DFT results

Hg1 N2 Si1 (space group Pna2_1, no. 33) by HSE → ΔHf -0.2 eV atom⁻¹
Mg2SiN4 (space group P-4) by r²SCAN → ΔHf -0.4 eV atom⁻¹
Ag2 Ge1 S4 Zn1 (space group Pmn2_1, no. 31) by r2SCAN+rVV10 → ΔHf -0.5 eV atom⁻¹ [experiment: Ag2 Ge1 S4 Zn1 (phase not stated): formation enthalpy = -449.2 kJ/mol (298.15 K, from equilibrium with GeS, GeS2 and ZnS, extrapolated from about 500 K, EMF of galvanic cells)]
Y6MoO12 (space group R-3), no spin by r²SCAN → ΔHf -3.6 eV atom⁻¹
Os1 Pd8 Se15 (space group R3, no. 146) by r2SCAN+rVV10 → ΔHf -0.2 eV atom⁻¹
Hf2Ti3N4 (space group P-3m1) by revTPSS → ΔHf -1.7 eV atom⁻¹
Ba2InO3Br (space group P4/nmm) by r²SCAN → ΔHf -2.5 eV atom⁻¹
PbGe3Te4 (space group Pm-3m) by r2SCAN+rVV10 → ΔHf -0.1 eV atom⁻¹
As4 Cd1 Ge2 Mg1 (space group I-4, no. 82) by r²SCAN → ΔHf -0.3 eV atom⁻¹
hexagonal lanthanum oxide (space group P-3m1, no. 164) by r2SCAN+rVV10 → ΔHf -3.7 eV atom⁻¹ [experiment: formation enthalpy = -1794 kJ/mol, or -3.719 eV/atom (A-type)]
spinel iron orthogermanate by HSE → ΔHf -1.7 eV atom⁻¹
Nb1 Ru2 Y1 (space group P4/mmm, no. 123) by r²SCAN → ΔHf -0.4 eV atom⁻¹
Ga3 Hf2 Ni1 (space group Cm, no. 8) by r²SCAN → ΔHf -0.6 eV atom⁻¹
Br3 Ca1 In1 (space group Cmcm, no. 63) by r2SCAN+rVV10 → ΔHf -1.7 eV atom⁻¹
Ca26 Hg1 O27 (space group Fm-3m, no. 225) by r2SCAN0 → ΔHf -3.1 eV atom⁻¹
Co1 Ge2 Pd1 (space group Pmc2_1, no. 26) by r²SCAN → ΔHf -0.3 eV atom⁻¹